First-principles data

SnSSe (space group P3m1), in the GeSSe lattice
functional: PBE+D3(BJ)
stiffness matrix element C33: 83.73 GPa
stiffness matrix element C44: 17.23 GPa
Voigt-Reuss-Hill Poisson ratio ν_VRH: 0.302

InSc2N3 (space group P-3m1)
functional: PBE
stiffness matrix element C33: 365.6 GPa
stiffness matrix element C44: 91.28 GPa
Voigt-Reuss-Hill Poisson ratio ν_VRH: 0.245
longitudinal wave speed c_L in a polycrystal: 7.706 km/s
transverse wave speed c_T in a polycrystalline solid: 4.480 km/s
Debye temperature from elastic wave velocities: 646.8 K